Computed values

Crystal & Case & Theory & Remark & Shortest Si–N bond [angstrom] & Longest Si–N bond length [angstrom] & Surface–adsorbate Si–O bond length [angstrom] \\
\hline
amorphous Si$_{3}$N$_{4}$ (F: 4.3 nm⁻², NH: 4.3 nm⁻²) & surface Si atom (bonded to 3 N, and to O of the adsorbate; 3.8 Å below the adsorbate-free surface's top heavy atom; one of 2 alike) beside adsorbed atomic O, adsorption density 0.86 nm⁻² & r2SCAN+rVV10 & one small patch, and a learned potential made the glass; the surface is metastable, as it has a lower form; a bond of the surface opens & 1.66 & 1.72 & 1.61 \\